Calculated properties

crystal  space group  case  method  remark  ionization energy [eV]
ZrNbNO3  P21  (100) surface, 5.0 Å film  OFR2  -  6.70
(100) At2 Cs2 O1 Rb2 surface  I4/mmm, No. 139  11.3 Å slab  DFT (LDA)  -  3.15
As1 I6 Li2 Tl1  -  film with its surfaces parallel to the (11-20) planes, ~11 Å thick, indexed on the ordered crystal's axes  TM  -  6.04
ordered WS1.5Te0.5  -  vanadium-for-W substitution (next to 5 S and 1 Te) in a sheet, sublattice concentration 1/12  HISS  doubtful  6.23
(001) Cl6 Pb2 Pd1 surface  P21/c, No. 14  16.1 Å slab  rev-vdW-DF2  -  6.25
(100) Ge3 Si2 Sn1 surface  C2/m, No. 12  17.2 Å slab, dangling bonds saturated with H  LAK  -  4.62
NaBaAgSnSe4  I-4  (100) surface, 7.4 Å film  DFT (r2SCAN)  -  5.66
(010) Hg1 S3 Zn2 surface  Cmc21, No. 36  10.2 Å slab  DFT (r2SCAN)  -  5.86
Ga1 In2 Se2 Te1  Cm, No. 8  2D form, 1-layer slab  rVV10  doubtful  5.61
(11-20) Cd2 Mg1 Se2 Te1 surface  P3m1, No. 156  6.6 Å slab  DFT (PBEsol)  -  5.59
(110) low-cristobalite aluminum phosphate surface  C2221, No. 20  10.2 Å slab  DFT (LDA)  -  8.34
(110) Pb1 S5 Sr4 surface  I4/m, No. 87  20.0 Å slab  hybrid DFT (HSE06)  -  4.26
Al1 Cl6 Sc1  R3, No. 146  2D form, 1-layer slab  hybrid DFT (HSE06)  -  8.97
In2PAs  Pmn21  (100) surface, 4.2 Å film  HISS  -  5.91
(110) Ag2 Ge1 Hg1 Se2 Te2 surface  Fmm2, No. 42  9.2 Å slab  DFT (r2SCAN)  -  5.39
Pb3SnS3Se  R3m  (11-20) surface, 4.2 Å film  hybrid DFT (HSE06)  -  5.06
SiN2  Pa-3  (110) surface, 6.3 Å film  DFT (r2SCAN)  -  5.82
BNbO4  F-43m  (110) surface, 8.1 Å film  hybrid DFT (HSE06)  -  6.75
(010) ordered Rb0.5Na2.5As surface  Immm, No. 71  8.9 Å slab  TASK  -  2.17
Be2Y2SiO7  P-421m  (100) surface, 7.3 Å film  HISS  -  7.36
TlF  Pmmn  (010) surface, 4.4 Å film  DFT (r2SCAN)  -  6.37
(11-20) B1 C1 Na1 surface  P63/mmc, No. 194  4.2 Å slab  DFT (PBEsol)  -  3.30
gallium diiodide (GaI2)  C2, No. 5  (100) slab, 20.6 Å slab  DFT (r2SCAN)  -  6.66
(010) O3 V1 Zn1 surface  Cmcm, No. 63  20.3 Å slab  r2SCAN+rVV10  -  5.63
(11-20) Be1 Se4 Zn3 surface  R3m, No. 160  9.7 Å slab  DFT (r2SCAN)  -  6.01
RbK4F5  -  (110) film, about 11 Å thick ({321} on the underlying cubic axes), with Na for the outermost K  DFT (PBEsol)  -  5.87
Cl6 Mg2 Mn1  -  2D form  r2SCAN+rVV10  -  6.92
In1 S1 Sb1  C2/m, No. 12  2D form, 4-layer-thick film  r2SCAN+D3(BJ)  -  5.29
(010) Ca1 Cl1 O2 Y1 surface  C2/m, No. 12  7.9 Å slab  DFT (LDA)  -  5.61
(11-20) ordered AlP0.25As0.75 surface  P3m1, No. 156  7.9 Å slab  DFT (PBEsol)  -  5.63
(100) ordered Si0.5Ge0.25Sn0.25 surface  Ama2, No. 40  8.0 Å slab, dangling bonds saturated with H  hybrid DFT (HSE06)  -  4.91
LaOAt  -  Se substituting for O in a sheet, 1 in 8  TASK  -  6.18